Q: What does PBEsol+D3(BJ) give for a nanosheet of monoclinic Bi<sub>2</sub>Sb<sub>4</sub>SeTe<sub>8</sub> (C2/m) (1-layer)?
A: The CBM depth below vacuum is 4.47 eV.

Q: What does r2SCAN give for orthorhombic InSr<sub>3</sub>Zn (Cmcm)?
A: The volume per atom is 36.4 Å^3/atom.

Q: What does rVV10 give for a nanosheet of trigonal Ge<sub>2</sub>Te<sub>3</sub> (P-31m) (2L)?
A: The theoretical bandgap energy is 0.00 eV.

Q: What does r2SCAN give for a neutral vacancy on the O sublattice (site 1 of 6) in triclinic HfO<sub>6</sub>Ti<sub>2</sub> (P1) (36 atoms/cell) (remark: doubtful: two programs disagree under PBEsol)?
A: The M<sub>tot</sub> per cell is 2 μ_B.